Calculated properties

| Crystal | Space group | Case | Functional | Result |
|---|---|---|---|---|
| monoclinic MoReS₂Te₂ | Cm | +2.4% shear strain between [001] and [010] | HSE03 | DOS within ~0.4 eV of E_F 0.180 states/eV per atom |
| trigonal InHBrI | P3m1 | - | HSE06+D3(BJ) | theoretical energy gap 0.0 eV |
| monoclinic Al₅GaPN₂Sb₃ | Cm | - | DFT-r2SCAN | E_form -0.3 eV/atom |
| TlSe-type InGaSe2 | I4/mcm | started as I4cm | HSE03 | DOS within ~0.4 eV of E_F 0.114 states/eV per atom |